First-principles data

PtFe4 (I4/m), (100) face by r2SCAN → E_surf 2.2 J/m2
murdochite-type MnNi6O8, (111) face by r2SCAN → E_surf 2.0 J/m2
Zr5Pb3 (P63/mcm), (11-20) surface by r2SCAN → E_surf 1.4 J/m2
hexagonal cesium magnesium chloride (P63/mmc), (11-20) face by r2SCAN → E_surf 0.2 J/m2
Th3TlC2 (P63/mmc), (20-21) surface by r2SCAN → E_surf 1.2 J/m2
AlHo4Se2 (Cmcm), (012) face by r2SCAN+rVV10 → E_surf 1.1 J/m2
Ta6AlSb (Pm-3), (201) surface by r2SCAN → E_surf 2.3 J/m2
Ni7Fe5 (C2/m), (001) face by r2SCAN → E_surf 2.5 J/m2